Computed values

Crystal	Theory	Remark	Result
I4/mmm Ba3In2O6(001) on I-43m Li3NbO4(100)	r2SCAN+rVV10 with HSE06 band edges	-	valence offset (film less substrate) 1.36 eV; conduction offset (film less substrate) -2.01 eV
InAs(110) on CdSnAs2(110)	r2SCAN+rVV10 with HSE06 band edges	not checked against measurements	valence offset (film less substrate) -0.06 eV; conduction offset (film less substrate) 0.04 eV
BaSnO3(100) on LaOS(201)	r2SCAN+rVV10 with HSE06 band edges	-	valence offset (film less substrate) -2.64 eV; conduction offset (film less substrate) -2.57 eV
MoO3(100) on LaCuOS(102)	r2SCAN+rVV10 with HSE06 band edges	-	valence offset (film less substrate) -2.54 eV; conduction offset (film less substrate) -2.20 eV
Sr2In2O5(100) on AlAs(110)	r2SCAN+rVV10 with HSE06 band edges	-	valence offset (film less substrate) -1.39 eV; conduction offset (film less substrate) -1.07 eV
F-43m CdTe(110) on I-42d ZnSnSb2(110)	hybrid DFT (HSE06)	not checked against measurements	valence offset (film less substrate) -0.83 eV; conduction offset (film less substrate) 0.11 eV
trigonal La2O3(0001) on InN(10-10)	r2SCAN+rVV10 with HSE06 band edges	-	valence offset (film less substrate) -1.30 eV; conduction offset (film less substrate) 3.29 eV
NaMgF3(001) on Ba2TiO4(10-1)	r2SCAN+rVV10 with HSE06 band edges	-	valence offset (film less substrate) -3.59 eV; conduction offset (film less substrate) 0.25 eV
GaP(110) on Bi2O2Se(103)	r2SCAN+rVV10 with HSE06 band edges	-	valence offset (film less substrate) 0.48 eV
AgGaTe2(110) on AgAlTe2(110), lattice match 4	r2SCAN+rVV10 with HSE06 band edges	this method missed its lab check	valence offset (film less substrate) 0.24 eV; conduction offset (film less substrate) -0.66 eV
LiC(101) on CaO(100)	r2SCAN+rVV10 with HSE06 band edges	-	valence offset (film less substrate) -0.70 eV; conduction offset (film less substrate) -1.37 eV
GaSb(110) on CuGaTe2(110)	r2SCAN+rVV10 with dielectric-dependent hybrid r2SCAN band edges	-	valence offset (film less substrate) 0.32 eV